Calculated properties

According to HSEsol, tetragonal MnAu2Ag (space group I-4m2, tetragonal) has a net spin moment of 1.15 μ_B/atom.